compound  symmetry  case  method  remark  result
Al2ScN3  P3m1  neutral scandium vacancy (VSc) (site 2 of 2), 48 atoms/cell  optPBE-vdW  doubtful: the moment doesn't fit the electron count, so bands are partly filled on this k-mesh  calculated largest eigenvalue gap in the neighborhood of the Fermi level 1.632 eV; calculated HOMO-LUMO gap 0.000 eV
Mn6Co5Ge  Cmmm  (010) surface, 18.1 Å film  DFT (r2SCAN)  -  calculated band gap 0.00 eV
Ni3Mg2B  R-3m  substitutional gold on the nickel site (AuNi), substituted fraction x = 1/12  MS-PBEl  -  density of states within about 0.4 eV of the Fermi energy 0.401 states/eV per atom
Pd3Zr3Mg2  P6_3/mcm  neutral palladium vacancy (VPd), 32 atoms per supercell, pure elements as reference  MACE-MPA-0 (machine-learned potential)  -  energy of formation 2.48 eV
Rh2Cr (10-10) surface  P-62m  6.1 Å thin film  PBEsol+DMFT  -  largest long-lived d-shell local moment in the paramagnetic state 3.939 μB; largest instantaneous d-shell magnetic moment 4.105 μB
Y3Sb2S (10-10) surface  P-3m1  10.8 Å thin film  HSE03  -  work function Φ 3.40 eV
SnZnAg2S4  Pmc2_1  -  r²SCAN+SOC  -  E_form -0.46 eV atom⁻¹
Pd3Tl2Se4  Fmmm  -  PET-OMat-S (machine-learned potential)  -  volume per atom 26.1 Å³ per atom